Compound, Space group, System, Method, Remark, E_form [eV]
Nb2Ru3Al, #123, "neutral Ru vacancy defect (Vac_Ru) (8-fold site), 24 atoms per supercell, pure elements as reference", TM, doubtful: it includes the strain energy of another functional's geometry, 1.62